Calculated properties

With HSEsol, we obtain for the Zr4N5(001) surface in C2/m (20.4 Å slab) a near-Fermi-level density of states (DOS, window half-width ≈ 0.2 eV) of 0.164 states/eV per atom. Calculations on the (101) surface of Sr3Au2Sn in P4/mmm (7.2 Å film) with DFT-PBEsol yield a near-Fermi-level density of states (DOS, window half-width ≈ 0.2 eV) of 0.441 states/eV per atom. Calculations on Pd4Cu3Sn2 in C2/m with mTASK yield a near-Fermi-level density of states (DOS, window half-width ≈ 0.2 eV) of 0.257 states/eV per atom. Calculations on the CrAgTe2(11-20) surface in R-3m (3.9 Å slab) with r2SCAN+SOC (remark: doubtful) yield a near-Fermi-level density of states (DOS, window half-width ≈ 0.2 eV) of 0.342 states/eV per atom.